{"formula": "aluminum nitride", "sg": "P63mc", "case": "wurtzite, equibiaxial tensile strain in the (11-20) plane, out-of-plane stress relaxed", "xc": "DFT (r2SCAN)", "mean in-plane true stress σ∥ (biaxial ε = 0.8%) [GPa]": 3.45, "mean in-plane true stress σ∥ (biaxial ε = 2%) [GPa]": 8.55, "mean in-plane true stress σ∥ (biaxial ε = 4%) [GPa]": 16.6, "mean in-plane true stress σ∥ (biaxial ε = 6%) [GPa]": 23.9, "mean in-plane true stress σ∥ (biaxial ε = 8%) [GPa]": 30.0, "mean in-plane true stress σ∥ (biaxial ε = 10%) [GPa]": 35.1}
{"formula": "RuAl", "sg": "Pm-3m", "case": "in biaxial tension in (111), equal strains in the plane, free along its normal", "xc": "DFT (r2SCAN)", "remark": "run without spin, though a magnetic state lies lower at the highest stress", "mean in-plane true stress σ∥ (biaxial ε = 0.8%) [GPa]": 3.49, "mean in-plane true stress σ∥ (biaxial ε = 2%) [GPa]": 8.39, "mean in-plane true stress σ∥ (biaxial ε = 4%) [GPa]": 15.6, "mean in-plane true stress σ∥ (biaxial ε = 6%) [GPa]": 21.7, "mean in-plane true stress σ∥ (biaxial ε = 8%) [GPa]": 26.6}
{"formula": "WSi2", "sg": "I4/mmm", "case": "C11b structure, in biaxial tension in (100), equal strains in the plane, free along its normal", "xc": "RPBE", "mean in-plane true stress σ∥ (biaxial ε = 0.8%) [GPa]": 3.91, "mean in-plane true stress σ∥ (biaxial ε = 2%) [GPa]": 9.20, "mean in-plane true stress σ∥ (biaxial ε = 4%) [GPa]": 16.4, "mean in-plane true stress σ∥ (biaxial ε = 6%) [GPa]": 21.7, "mean in-plane true stress σ∥ (biaxial ε = 8%) [GPa]": 25.6}
{"formula": "Mo", "sg": "Im-3m", "case": "in biaxial tension in (111), equal strains in the plane, free along its normal", "xc": "DFT (PBEsol)", "remark": "past the first instability in r2SCAN", "mean in-plane true stress σ∥ (biaxial ε = 18%) [GPa]": 40.4, "mean in-plane true stress σ∥ (biaxial ε = 20%) [GPa]": 40.6, "mean in-plane true stress σ∥ (biaxial ε = 22%) [GPa]": 40.6, "mean in-plane true stress σ∥ (biaxial ε = 24%) [GPa]": 40.0, "mean in-plane true stress σ∥ (biaxial ε = 26%) [GPa]": 39.2}
{"formula": "NiSi", "sg": "Pnma", "case": "MnP-type structure, axes b < a < c, in biaxial tension in (001), equal strains in the plane, free along its normal", "xc": "DFT (r2SCAN)", "remark": "not well converged with the k-mesh, so an early peak may not be real", "mean in-plane true stress σ∥ (biaxial ε = 10%) [GPa]": 16.0, "mean in-plane true stress σ∥ (biaxial ε = 11.2%) [GPa]": 16.2, "mean in-plane true stress σ∥ (biaxial ε = 11.7%) [GPa]": 16.2, "mean in-plane true stress σ∥ (biaxial ε = 12%) [GPa]": 16.2, "mean in-plane true stress σ∥ (biaxial ε = 12.5%) [GPa]": 15.7, "mean in-plane true stress σ∥ (biaxial ε = 13%) [GPa]": 14.5}
{"formula": "SiO2", "sg": "P3121", "case": "α-quartz structure, in biaxial tension in (11-20), equal strains in the plane, free along its normal", "xc": "DFT (PBEsol)", "mean in-plane true stress σ∥ (biaxial ε = 14%) [GPa]": 22.6, "mean in-plane true stress σ∥ (biaxial ε = 16%) [GPa]": 26.1, "mean in-plane true stress σ∥ (biaxial ε = 18%) [GPa]": 29.5, "mean in-plane true stress σ∥ (biaxial ε = 20%) [GPa]": 32.7, "mean in-plane true stress σ∥ (biaxial ε = 22%) [GPa]": 35.6, "mean in-plane true stress σ∥ (biaxial ε = 24%) [GPa]": 38.2}
{"formula": "cobalt disilicide", "sg": "Fm-3m", "case": "CaF2-type, (111) biaxial tension, equal in-plane strains, zero out-of-plane normal stress", "xc": "DFT (r2SCAN)", "remark": "past the first instability in r2SCAN", "mean in-plane true stress σ∥ (biaxial ε = 18%) [GPa]": 33.3, "mean in-plane true stress σ∥ (biaxial ε = 20%) [GPa]": 33.3, "mean in-plane true stress σ∥ (biaxial ε = 22%) [GPa]": 32.9, "mean in-plane true stress σ∥ (biaxial ε = 24%) [GPa]": 32.3}
{"formula": "gallium nitride", "sg": "P63mc", "case": "wurtzite, equibiaxial tensile strain in the (10-10) plane, out-of-plane stress relaxed", "xc": "DFT (PBEsol)", "remark": "past the first instability in r2SCAN", "mean in-plane true stress σ∥ (biaxial ε = 14%) [GPa]": 31.7, "mean in-plane true stress σ∥ (biaxial ε = 16%) [GPa]": 32.1, "mean in-plane true stress σ∥ (biaxial ε = 18%) [GPa]": 31.9, "mean in-plane true stress σ∥ (biaxial ε = 20%) [GPa]": 30.6}
{"formula": "alumina", "sg": "R-3c", "case": "corundum phase, (0001) biaxial tension, equal in-plane strains, relaxed along the plane normal", "xc": "DFT (r2SCAN)", "remark": "past the first instability in r2SCAN", "mean in-plane true stress σ∥ (biaxial ε = 16%) [GPa]": 54.8, "mean in-plane true stress σ∥ (biaxial ε = 18%) [GPa]": 55.4, "mean in-plane true stress σ∥ (biaxial ε = 19.1%) [GPa]": 55.2, "mean in-plane true stress σ∥ (biaxial ε = 19.6%) [GPa]": 55.0, "mean in-plane true stress σ∥ (biaxial ε = 20%) [GPa]": 54.7, "mean in-plane true stress σ∥ (biaxial ε = 20.5%) [GPa]": 54.2}
{"formula": "lithium niobate", "sg": "R3c", "case": "isostructural with LiNbO3, stretched biaxially to equal strains in the (0001) plane, thickness free to change", "xc": "RPBE", "mean in-plane true stress σ∥ (biaxial ε = 0.8%) [GPa]": 1.44, "mean in-plane true stress σ∥ (biaxial ε = 2%) [GPa]": 3.38, "mean in-plane true stress σ∥ (biaxial ε = 4%) [GPa]": 5.77}
{"formula": "aluminum", "sg": "Fm-3m", "case": "isotropic in-plane tensile strain, (111) orientation, out-of-plane lattice spacing optimized", "xc": "DFT (r2SCAN)", "mean in-plane true stress σ∥ (biaxial ε = 12%) [GPa]": 8.43, "mean in-plane true stress σ∥ (biaxial ε = 13%) [GPa]": 8.28, "mean in-plane true stress σ∥ (biaxial ε = 14%) [GPa]": 8.00}
{"formula": "tantalum", "sg": "Im-3m", "case": "isotropic in-plane tensile strain, (111) orientation, out-of-plane lattice spacing optimized", "xc": "RPBE", "mean in-plane true stress σ∥ (biaxial ε = 0.8%) [GPa]": 2.16, "mean in-plane true stress σ∥ (biaxial ε = 2%) [GPa]": 5.11, "mean in-plane true stress σ∥ (biaxial ε = 4%) [GPa]": 8.36, "mean in-plane true stress σ∥ (biaxial ε = 6%) [GPa]": 12.2}
{"formula": "germanium", "sg": "Fd-3m", "case": "isotropic in-plane tensile strain, (111) orientation, out-of-plane lattice spacing optimized", "xc": "DFT (r2SCAN)", "mean in-plane true stress σ∥ (biaxial ε = 24%) [GPa]": 12.3}
{"formula": "silicon carbide", "sg": "P63mc", "case": "polytype 4H, balanced biaxial tensile strain parallel to (0001), thickness free to relax", "xc": "DFT (PBEsol)", "mean in-plane true stress σ∥ (biaxial ε = 12%) [GPa]": 41.9, "mean in-plane true stress σ∥ (biaxial ε = 14%) [GPa]": 44.4, "mean in-plane true stress σ∥ (biaxial ε = 16%) [GPa]": 46.1, "mean in-plane true stress σ∥ (biaxial ε = 18%) [GPa]": 47.0, "mean in-plane true stress σ∥ (biaxial ε = 20%) [GPa]": 47.3, "mean in-plane true stress σ∥ (biaxial ε = 22%) [GPa]": 47.1}
{"formula": "titanium disilicide", "sg": "Fddd", "case": "C54 structure, axes b < a < c, in biaxial tension in (001), equal strains in the plane, free along its normal", "xc": "DFT (r2SCAN)", "mean in-plane true stress σ∥ (biaxial ε = 12%) [GPa]": 19.5, "mean in-plane true stress σ∥ (biaxial ε = 14%) [GPa]": 20.3, "mean in-plane true stress σ∥ (biaxial ε = 16%) [GPa]": 20.7, "mean in-plane true stress σ∥ (biaxial ε = 18%) [GPa]": 20.7, "mean in-plane true stress σ∥ (biaxial ε = 20%) [GPa]": 20.6, "mean in-plane true stress σ∥ (biaxial ε = 22%) [GPa]": 20.2}
{"formula": "copper", "sg": "Fm-3m", "case": "isotropic in-plane tensile strain, (111) orientation, out-of-plane lattice spacing optimized", "xc": "DFT (PBEsol)", "mean in-plane true stress σ∥ (biaxial ε = 0.8%) [GPa]": 2.42, "mean in-plane true stress σ∥ (biaxial ε = 2%) [GPa]": 5.54, "mean in-plane true stress σ∥ (biaxial ε = 4%) [GPa]": 9.64, "mean in-plane true stress σ∥ (biaxial ε = 6%) [GPa]": 12.4, "mean in-plane true stress σ∥ (biaxial ε = 8%) [GPa]": 14.4, "mean in-plane true stress σ∥ (biaxial ε = 10%) [GPa]": 15.7}